Calculated properties

* aqueous conversion of [InCl(H2O)5]²⁺ (octahedral, singlet) to [InCl(H2O)6]²⁺ (pentagonal bipyramidal, singlet), balanced by liquid water: r2SCAN-D4/SMD//B3LYP-D4 with no outer waters (remark: not checked against measurements) standard Gibbs energy change at 25 °C 14.6 kJ/mol
* aqueous conversion of [Ce(C2H4NO2)2(H2O)5]⁺ (tricapped trigonal prismatic, doublet, ligand bound by 2 amine N and 2 carboxyl O) to [Ce(C2H4NO2)2(H2O)4]⁺ (square antiprismatic, doublet, ligand bound by 2 amine N and 2 carboxyl O), balanced by liquid water; ligand, in any protonation state: glycinate: ωB97M-V/SMD//B3LYP-D4 with no outer waters (remark: not checked against measurements) standard Gibbs energy change at 25 °C -6.8 kJ/mol
* aqueous conversion of [B(HO2)2(OH)2]⁻ (tetrahedral, singlet, ligand bound by 2 O, protonated at O ×2) to [B(HO2)(O2)(OH)]⁻ (tetrahedral, singlet, ligand bound by 3 O, protonated at O), balanced by liquid water; ligand, in any protonation state: peroxide: r2SCAN-D4/SMD//B3LYP-D4 with no outer waters (remark: not checked against measurements) standard Gibbs energy change at 25 °C 20.6 kJ/mol
* aqueous conversion of [Ge(C4H4O6)(OH)2(H2O)] (trigonal bipyramidal, singlet, ligand bound by 1 alcohol O and 1 carboxyl O, protonated at alcohol O and carboxyl O) to [Ge(C4H4O6)(OH)2] (tetrahedral, singlet, ligand bound by 1 alcohol O and 1 carboxyl O, protonated at alcohol O and carboxyl O), balanced by liquid water; ligand, in any protonation state: L-tartrate: ωB97M-V/SMD//B3LYP-D4 with no outer waters (remark: not checked against measurements) standard Gibbs energy change at 25 °C 13.7 kJ/mol
* aqueous conversion of [Ni(C6H6NO6)(H2O)2]⁻ (octahedral, triplet, ligand bound by 1 amine N and 3 carboxyl O) to [Ni(C6H6NO6)(H2O)3]⁻ (octahedral, triplet, ligand bound by 1 amine N and 2 carboxyl O), balanced by liquid water; ligand, in any protonation state: nitrilotriacetate: r2SCAN-D4/SMD//B3LYP-D4 with no outer waters (remark: not checked against measurements) standard Gibbs energy change at 25 °C 21.1 kJ/mol
* the aqueous conversion of [Mg(NH2OH)(H2O)5]²⁺ (octahedral, singlet, ligand bound by 1 O on N, protonated at amine N) to [Mg(NH2OH)(H2O)5]²⁺ (octahedral, singlet, ligand bound by 1 amine N, protonated at O on N), ligand, in any protonation state: hydroxylamine: ωB97M-V/SMD//B3LYP-D4 with 12 explicit outer waters and a learned potential's vibrations (remark: not checked against measurements; unsure by about 10 kJ/mol) standard Gibbs energy change at 25 °C 4.0 kJ/mol
* aqueous conversion of [TiO(C3H2O4)(OH)2]²⁻ (distorted square pyramidal, singlet, ligand bound by 2 carboxyl O) to [TiO(C3H2O4)(OH)2(H2O)]²⁻ (octahedral, singlet, ligand bound by 2 carboxyl O), balanced by liquid water; ligand, in any protonation state: malonate: r2SCAN-D4/SMD//B3LYP-D4 with no outer waters (remark: not checked against measurements) standard Gibbs energy change at 25 °C 14.4 kJ/mol
* aqueous conversion of [Zr(C2H3O2)(OH)3(H2O)2] (distorted octahedral, singlet, ligand bound by 1 carboxyl O) to [Zr(C2H3O2)(OH)3(H2O)] (octahedral, singlet, ligand bound by 2 carboxyl O), balanced by liquid water; ligand, in any protonation state: acetate: ωB97M-V/SMD//B3LYP-D4 with no outer waters (remark: not checked against measurements) standard Gibbs energy change at 25 °C 0.9 kJ/mol
* aqueous conversion of [Zr(O2)(OH)2(H2O)2] (roughly trigonal prismatic, singlet, ligand bound by 2 O) to [Zr(HO2)(OH)3(H2O)] (octahedral, singlet, ligand bound by 1 O and 1 OH, protonated at coordinated O), balanced by liquid water; ligand, in any protonation state: peroxide: PBE0-D3(BJ)/SMD//B3LYP-D4 with no outer waters (remark: not checked against measurements) standard Gibbs energy change at 25 °C 10.7 kJ/mol
* the aqueous conversion of [ZrF(H2O)7]³⁺ (dodecahedral, singlet) to [ZrF(H2O)6]³⁺ (capped octahedral, singlet), balanced by liquid water: PBE0-D3(BJ)/SMD//B3LYP-D4 with no outer waters (remark: not checked against measurements) standard Gibbs energy change at 25 °C 4.1 kJ/mol
* aqueous conversion of [WF6(H2O)] (capped trigonal prismatic, singlet) to [WF6(H2O)2] (dodecahedral, singlet), balanced by liquid water: r2SCAN-D4/SMD//B3LYP-D4 with no outer waters (remark: not checked against measurements) standard Gibbs energy change at 25 °C 10.8 kJ/mol
* aqueous conversion of [Bi(C2H8N2)(H2O)5]³⁺ (distorted pentagonal bipyramidal, singlet, ligand bound by 2 amine N) to [Bi(C2H9N2)(OH)(H2O)4]³⁺ (pentagonal pyramidal, singlet, ligand bound by 1 amine N, protonated at amine N), balanced by liquid water; ligand, in any protonation state: ethylenediamine: LC-ωPBE-D3(BJ)/SMD//B3LYP-D4 with no outer waters (remark: not checked against measurements) standard Gibbs energy change at 25 °C 7.1 kJ/mol
* aqueous conversion of [WO2(H3SiO4)(OH)(H2O)2] (octahedral, singlet, ligand bound by 1 O, protonated at O ×3) to [WO(H3SiO4)(OH)3(H2O)] (octahedral, singlet, ligand bound by 1 O, protonated at O ×3), balanced by liquid water; ligand, in any protonation state: silicate: ωB97M-V/SMD//B3LYP-D4 with 12 explicit outer waters and a learned potential's vibrations (remark: not checked against measurements; unsure by about 10 kJ/mol) standard Gibbs energy change at 25 °C 5.0 kJ/mol
* the aqueous conversion of [Zn(C3H2O4)2(H2O)]²⁻ (trigonal bipyramidal, singlet, ligand bound by 4 carboxyl O) to [Zn(C3H2O4)2]²⁻ (tetrahedral, singlet, ligand bound by 4 carboxyl O), balanced by liquid water; ligand, in any protonation state: malonate: r2SCAN-D4/SMD//B3LYP-D4 with no outer waters (remark: not checked against measurements) standard Gibbs energy change at 25 °C 0.3 kJ/mol
* aqueous conversion of [Ta(HPO4)(OH)4(H2O)]⁻ (octahedral, singlet, ligand bound by 1 phosphoryl O, protonated at phosphoryl O) to [Ta(H2PO4)(OH)5]⁻ (octahedral, singlet, ligand bound by 1 phosphoryl O, protonated at phosphoryl O ×2), balanced by liquid water; ligand, in any protonation state: phosphate: PBE0-D3(BJ)/SMD//B3LYP-D4 with no outer waters (remark: not checked against measurements) standard Gibbs energy change at 25 °C 4.5 kJ/mol
* the aqueous conversion of [MoO2(C6H6O7)(OH)]⁻ (distorted octahedral, singlet, ligand bound by 1 alcohol O and 2 carboxyl O, protonated at carboxyl O ×2) to [MoO2(C6H6O7)(OH)(H2O)]⁻ (octahedral, singlet, ligand bound by 1 alcohol O and 1 carboxyl O, protonated at carboxyl O ×2), balanced by liquid water; ligand, in any protonation state: citrate: r2SCAN-D4/SMD//B3LYP-D4 with no outer waters (remark: not checked against measurements) standard Gibbs energy change at 25 °C 8.7 kJ/mol